According to AM05, corundum-type indium oxide(0001) [R$\bar{3}$c] (4.9 Å film) has a valence band maximum below the vacuum level of 5.6 eV. Experiment gives In2O3 (Ia-3) an ionisation energy of 8.15 eV.
According to PBEsol, HfZrGeSiO$_{8}$ [I$\bar{4}$] (remark: doubtful) has a hole eff. mass (directional harmonic avg.) of 1.460 m_0.